Computed values

With HSE06, we obtain for In2AlP3 [Cmc21] a formation energy of -0.47 eV atom⁻¹.
Calculations on cubic Pr$_{3}$Pt$_{3}$Sb$_{4}$ [I$\bar{4}$3d] with r2SCAN yield a mean atomic volume of 24.9 Å³/atom.
Calculations on tetragonal NaLiGeWN$_{4}$ [I$\bar{4}$] with r2SCAN yield a formation energy of -0.44 eV atom⁻¹.
Calculations on monoclinic CsMg$_{4}$B$_{3}$N$_{6}$ [P2$_{1}$/c] with r2SCAN yield a ρ$_{calc}$ of 2.57 g cm⁻³, an energy above the lowest-energy combination of other phases of 24 meV per atom and an atomization energy per atom of 4.93 eV atom⁻¹.
Calculations on NaSr6Ni8Ir2Zn3Si2 [P-3m1] with r2SCAN+rVV10 yield a ρ$_{calc}$ of 5.70 g cm⁻³, an energy above the lowest-energy combination of other phases of 37 meV per atom, an atomization energy per atom of 4.00 eV atom⁻¹ and a DOS at the Fermi level of 0.55 per eV per atom.
Calculations on trigonal Cu$_{2}$TiTe$_{4}$ [P$\bar{3}$m1] with vdW-DF-cx yield a formation energy of -0.31 eV atom⁻¹.
With r2SCAN, we obtain for tetragonal NiPd$_{4}$Pt$_{3}$ [I4/mmm] a highest magnetic moment on any atom of 1.29 Bohr magnetons, a magnetisation μ$_{0M}$ of 0.00 T, a Fermi-level spin polarization magnitude of 0.00 % and an energy gain of the FM state over the most stable alternative spin configuration of -19 meV per magnetic atom.
With the study of doping limits (r2SCAN, against HSE06's band edges), we obtain for tetragonal KAuO [I4/mmm] a p-type Fermi level limit above E$_{v}$ of 0.04 eV and an n-type dopability limit below the conduction-band minimum (CBM) of 0.22 eV.
With r2SCAN, we obtain for monoclinic Al$_{2}$GeO$_{5}$ [C2/c] a formation energy of -2.74 eV atom⁻¹.
With r2SCAN, we obtain for monoclinic YFeGe$_{2}$ [P2$_{1}$/m] (NM calculation) a formation energy of -0.43 eV atom⁻¹.
With r2SCAN+U+rVV10, we obtain for orthorhombic Fe$_{2}$O(NO$_{3}$)$_{4}$ [Fdd2] a formation energy of -0.63 eV atom⁻¹.
Calculations on Li2HgGeO4 [I-42m] with HSE06 yield a formation energy of -1.58 eV atom⁻¹.